First-principles data

At the ωB97X-D3(BJ) level, gaseous IrCp(NMe3) (name: (cyclopentadienyl)(trimethylamine)iridium) shows a ZPE of 5.661 eV.
At the ωB97X-D3(BJ) level, gaseous GeCl3(OiPr)⁻ (doublet, anion of: trichloro(isopropoxy)germane) shows a ZPE of 2.771 eV.
According to ωB97X-D3(BJ), gaseous In(OH2)⁺ (singlet, cation of: aquaindium) has a ZPE of 0.637 eV.
According to ωB97X-D3(BJ), gaseous Rh(CO)2⁻ (singlet, anion of: dicarbonylrhodium) has a ZPE of 0.409 eV, a harmonic frequency of the softest vibrational mode of 74 cm⁻¹ and a highest vibrational frequency in the harmonic approximation of 1987 cm⁻¹.